First-principles data

We ran r2SCAN+rVV10 on orthorhombic BaGe₂PN₅ (#19) and found that its shear modulus is 76 GPa and its tensile modulus is 177 GPa. When orthorhombic VWO₄ (#65) is calculated with r2SCAN+U, the shear modulus is 92 GPa and the tensile modulus is 245 GPa. We ran r2SCAN on rhombohedral Sc₂B₂Se (#166) and found that its shear modulus is 112 GPa and its tensile modulus is 264 GPa. When hexagonal Mg₂TiB₆ (#191) is calculated with r2SCAN, the shear modulus is 152 GPa and the tensile modulus is 354 GPa. When tetragonal Na₂AgAl₄Si₂ (#129) is calculated with r2SCAN, the shear modulus is 30 GPa and the tensile modulus is 76 GPa. When BaMgF4 (Cmc21) is calculated with r2SCAN, the shear modulus is 34 GPa and the tensile modulus is 86 GPa. In the lab, it shows a shear modulus of 33.18 GPa (orthorhombic, 293 K, Hill average of measured single-crystal constants, ultrasonic pulse). We ran r2SCAN+rVV10 on ReO3F (P2/c) and found that its shear modulus is 13 GPa and its tensile modulus is 32 GPa. When WIrB4 (P-6m2) is calculated with r2SCAN, the shear modulus is 193 GPa and the tensile modulus is 482 GPa. We ran PBEsol on orthorhombic HfTaWSn (#63) and found that its shear modulus is 53 GPa and its tensile modulus is 144 GPa. We ran r2SCAN on orthorhombic Cu₅Te₄ (#38) and found that its shear modulus is 19 GPa and its tensile modulus is 51 GPa. We ran r2SCAN+rVV10 on GeAs (R3m) and found that its shear modulus is 26 GPa and its tensile modulus is 62 GPa. We ran r2SCAN on cubic potassium hexaboride (#221) and found that its shear modulus is 113 GPa and its tensile modulus is 266 GPa. When monoclinic Cs₆Sn₂O₇ (#14) is calculated with r2SCAN, the shear modulus is 13 GPa and the tensile modulus is 33 GPa. When rhombohedral Na₄YSb₃Se₈ (#166) is calculated with r2SCAN, the shear modulus is 25 GPa and the tensile modulus is 63 GPa. We ran r2SCAN on triclinic ScTeS (#2) and found that its shear modulus is 18 GPa and its tensile modulus is 41 GPa. We ran r2SCAN on hexagonal titanium carbosilicide (#194) and found that its shear modulus is 149 GPa and its tensile modulus is 356 GPa. Experiment gives it a shear modulus of 143.8 GPa (polycrystal, 298 K, resonant ultrasound spectroscopy) and a Young's modulus of 320 GPa (approximate value). We ran r2SCAN+U on tetragonal Cs₂CdCoO₄ (#82) and found that its shear modulus is 15 GPa and its tensile modulus is 41 GPa. When orthorhombic MnIrSn (#63) is calculated with r2SCAN, the shear modulus is 60 GPa and the tensile modulus is 157 GPa. When KCoO2 (P21/c) is calculated with r2SCAN+U+rVV10, the shear modulus is 10 GPa and the tensile modulus is 29 GPa. When monoclinic Mg₅Hf₉N₁₄ (#12) is calculated with r2SCAN, the shear modulus is 168 GPa and the tensile modulus is 404 GPa. When LaMg12 (I4/mmm) is calculated with r2SCAN, the shear modulus is 32 GPa and the tensile modulus is 75 GPa. When orthorhombic AgAl(AsO₄)F (#52) is calculated with r2SCAN+rVV10, the shear modulus is 52 GPa and the tensile modulus is 133 GPa. When α-molybdenum diboride is calculated with r2SCAN, the shear modulus is 172 GPa and the tensile modulus is 437 GPa. Measurements on MoB2 (phase not stated) find a Young's modulus of 569 GPa. We ran r2SCAN+U on rhombohedral Mg₃WO₆ (#146) and found that its shear modulus is 85 GPa and its tensile modulus is 216 GPa.